* CF2C(O)CHC(CF)O adsorbed on the Cu(111) surface: rev-vdW-DF2 minimum bond length from adsorbed-species carbon to surface copper 1.99 Å, minimum bond length from adsorbed-species oxygen to surface copper 1.99 Å, longest intra-adsorbate O-C bond length 1.28 Å, longest C–C bond in the adsorbed species 1.51 Å, longest intra-adsorbate C-F bond length 1.41 Å